DFT results

## Si$_2$H$_2$Cl$_4$ in P2$_1$/c, at 2 GPa
LDA results
computed band gap: 4.01 eV

## YSn3 in Cmcm, at 2 GPa
MS-B86bl results
volume: 25.7 Å³/atom